First-principles data

A surface Ir atom (bonded to H and 9 Ir; 1.2 Å below the adsorbate-free surface's top heavy atom) beside intact adsorbed AlH3(NMe3) on Ir(111)-(2×2) with 0.25 ML of O in fcc sites (coverage 0.98 per nm²) was studied in r²SCAN ΔSCF on r²SCAN+rVV10 geometries (remark: its lab check passed, but had no case like this; at best metastable, as a reacted form is lower), where its Ir 4f7/2 core-level binding energy relative to E_F (calibrated against one experimental peak) equals 60.18 eV, its Ir 4f7/2 relative binding energy (substrate line set to zero) equals -0.62 eV, its initial-state contribution to the Ir 4f7/2 core-level shift relative to the substrate peak equals -0.62 eV and its final-state (screening) contribution to the Ir 4f7/2 binding energy shift from the substrate line equals 0.00 eV.